## Hf2ZrCN2 (C2)
SevenNet-0 (machine-learned potential) results
minimum optical phonon frequency ω_min at the Γ point (imaginary modes negative): 92.42 cm-1

## GeTi2SnO6 (P4/mmm)
MACE-MPA-0 (machine-learned potential) results
minimum optical phonon frequency ω_min at the Γ point (imaginary modes negative): -234.2 cm-1

## Al2AsSb (R3m), -1.6% biaxial strain in the (0001) plane
PET-OMat-S+D3(BJ) (machine-learned potential) results
minimum optical phonon frequency ω_min at the Γ point (imaginary modes negative): 54.07 cm-1

## TiN, +1% uniaxial strain along [110], other dimensions held
GGA-PBEsol results
minimum optical phonon frequency ω_min at the Γ point (imaginary modes negative): 518.3 cm-1